Simulation summary

Rb2SrSnIBr5 [Pmmm, orthorhombic], at p = 2 GPa by DFT-PBEsol -> longest distance from Rb to its first shell of neighbours 4.207 Å, change in volume -8.213 %